Calculated properties

We ran harmonic transition-state theory on RPBE//rev-vdW-DF2 on chlorine abstraction from adsorbed Al(CH₃CH(CH₂)CH₃)3Cl by the aluminum/iridium-terminated (110) face of IrAl to leave Al(CH₃CH(CH₂)CH₃)3 and Cl on the surface (remark: a bond is so stretched that an adsorbate may be little more than its pieces; the barrier may be far too high, as the path may not begin at the reactant's lowest pose; only an estimate, as no saddle converged) and found that its lg(k_fwd/s⁻¹) at 200 °C is 0.1, its lg(k_fwd/s⁻¹) at 300 °C is 2.1 and its lg(k_fwd/s⁻¹) at 400 °C is 3.5.

We ran r2SCAN+rVV10 on rev-vdW-DF2 geometries on an ordered monolayer of the sulfonic acid C10H5F17O3S (R-SO3H → RSO3* + H*, R = 1H,1H,2H,2H-perfluorodecyl, H* on a surface anion) on pristine α-Al₂O₃(0001) (packing density 2.04 molecules/nm², 2 per supercell) (remark: not checked against measurements; a surface atom has sunk, which raises the work function, and another form may be as low) and found that its monolayer formation energy per molecule from the uncoated substrate and the vapor (negative values favorable) is -3.96 eV.